First-principles data

Task: estimate the LDA result for tin zinc selenide (SnZnSe2) [P4mm, tetragonal] (at 2 GPa).
Answer: D(E) averaged from about 0.4 eV below to about 0.4 eV above E_F 0.269 states/eV per atom

Task: estimate the vdW-DF result for intermetallic Ag2In [Amm2, orthorhombic].
Answer: theoretical energy band gap 0.0 eV